Simulation summary

NaMnCl4 (C2/c) / r2SCAN+U+rVV10 / computed E_gap: 1.44 eV
Bi5Os2O12 (C2/m) / HSE06 / computed E_gap: 0.87 eV
Y3NpS4 (R-3m, rhombohedral) / HSE06 / computed E_gap: 0.00 eV
Li2NiMn2TiO8 (C2/m, monoclinic) / r2SCAN+U / computed E_gap: 1.51 eV